{"formula": "Ba2FeTaO6", "sg": "Fm-3m", "case": "Ni substituting for Fe, 1 in 4", "xc": "r²SCAN+rVV10", "remark": "not the ground state", "net spin moment of the cell [μB]": 16, "largest spin moment on one atom [μB]": 4.077}
{"formula": "Bi₂Si₃O₉", "sg": "P6₃/m", "case": "iron substitutional on silicon, 1 in every 6 substituted", "xc": "r²SCAN+rVV10", "net spin moment of the cell [μB]": 4, "largest spin moment on one atom [μB]": 3.068}
{"formula": "LuF₃", "sg": "Pm-3m", "case": "barium substitutional on lutetium, 1 in every 8 substituted", "xc": "PBEsol", "remark": "doubtful", "net spin moment of the cell [μB]": 0.979}
{"formula": "LiHFeAsO₅", "sg": "P-1", "case": "cadmium substitutional on lithium, 1 in every 4 substituted", "xc": "r²SCAN+rVV10", "remark": "not the ground state", "net spin moment of the cell [μB]": 19, "largest spin moment on one atom [μB]": 4.006}